- α-Al2O3 (R-3c), F on O's site next to Hf on Al's site, charge +1, spin 1/2, about C1 symmetry, nucleus: Al with 5 O at 1.77 to 2.03 Å, 2.8 Å from the atom with the most spin: r²SCAN on HSE06 geometries (remark: the sign means little, as η is near 1) quadrupole coupling eQVzz/h of ²⁷Al 5.93 MHz
- wurtzite aluminum nitride (P6_3mc), zirconium incorporated on the aluminum sublattice neighboring germanium incorporated on the aluminum sublattice (Zr_{Al}–Ge_{Al}), charge +1, spin 1/2, about Cs symmetry, nucleus: Al with 4 N at 1.87 to 1.93 Å, 3.0 Å from the atom with the most spin: r²SCAN on HSE06 geometries (remark: this charge is never the stable one) quadrupole coupling eQVzz/h of ²⁷Al -3.43 MHz, net spin on the atom (in its Voronoi cell) 0.009 electrons